compound	symmetry	case	lab value	method	remark	result
HgBeTe2	I-42d	start: r²SCAN	-	GW (G0W0 from r2SCAN)	-	calculated band-gap energy 2.08 eV
lakargiite (calcium zirconium trioxide)	-	-	-	an optimally tuned hybrid (PBE-based, with a spin-orbit correction)	-	calculated E_g,dir − E_g,fund (OT hybrid functional) 0.00 eV
SrZnPF	P4/nmm	-	-	r2SCAN+rVV10	-	density 4.71 g cm⁻³; energy above the convex hull of competing phases -14 meV atom⁻¹; E_coh 4.15 eV per atom
ordered In0.5Al0.5N	Pmc2_1	point defect Fe_i	-	r2SCAN, against HSE06's band edges	-	trap depth of the deepest defect level, relative to the nearest band edge 0.68 eV
AuCd5	P-62m	-	-	DFT (r2SCAN)	-	calculated band-gap energy 0.00 eV
Pd12PtCu6	R-3	-	-	DFT (r2SCAN)	-	shear elastic modulus 49 GPa; Young's modulus 135 GPa
CaHf4N6	C2/m	-	-	DFT (r2SCAN)	-	formation enthalpy -1.83 eV per atom
Ag2SnTe3	Imm2	-	Ag2SnTe3 (phase not stated): band gap = 0.08 eV (electrical)	hybrid DFT (HSE06)	-	calculated band-gap energy 0.00 eV
Sc4SbS3(01-18) surface	R-3m	-	-	RPBE	-	N adsorption energy (RPBE) 0.19 eV
Sc2PtGe	P21/m	-	-	DFT (r2SCAN)	-	K_0 112 GPa
As2Se6S(10-1) surface	C2/m	-	-	r2SCAN+D4	-	surface energy γ 0.26 J/m^2
AgCuHgSiS4	I-4	-	-	DFT (r2SCAN)	-	formation enthalpy -0.46 eV per atom
Co15B16Sb	Cm	-	-	DFT (r2SCAN)	-	shear elastic modulus 124 GPa; Young's modulus 323 GPa
MgGe2B2O8	P-1	(100) surface	-	r2SCAN+rVV10	-	surface energy γ 0.59 J/m^2
pentacopper silicide	P-62m	-	-	r2SCAN+rVV10	-	shear elastic modulus 49 GPa; Young's modulus 135 GPa
MnRuBe4	F-43m	-	-	DFT (r2SCAN)	-	density 5.68 g cm⁻³; energy above the convex hull of competing phases -67 meV atom⁻¹; E_coh 4.52 eV per atom; Fermi-level density of states 0.24 per eV per atom
La2Zn12Al5	R-3m	-	-	DFT (r2SCAN)	-	shear elastic modulus 42 GPa; Young's modulus 108 GPa
NbMoBe4	P-3m1	-	-	DFT (r2SCAN)	-	formation enthalpy -0.28 eV per atom
MgV47N24	Cm	-	-	DFT-PBEsol	-	formation enthalpy -1.10 eV per atom
ThCo2Ni3	Cmmm	-	-	revTPSS	-	V/N 13.4 Å3/atom
Ga2GeO5	Cmcm	-	-	DFT (r2SCAN)	-	V/N 10.7 Å3/atom
CeNiRh2B(111) surface	P4mm	slab: large	-	the study of adsorption in HSE06+D4 (starting from r2SCAN's structures)	-	E_ads(N) from HSE06+D4 -2.01 eV
Si2BAs	I-42d	(101) surface	-	r2SCAN+rVV10	may be polar	surface energy γ 1.61 J/m^2
ordered Sr0.75Ca0.25V3O8	C2/m	-	-	r2SCAN+U	-	formation enthalpy -2.63 eV per atom